Calculated properties

Crystal & Space group & Method & B_0 [GPa] \\
\hline
Sr2LiAgIn4Pb2 & Amm2, #38 & PET-OMat-S (machine-learned potential) & 33 \\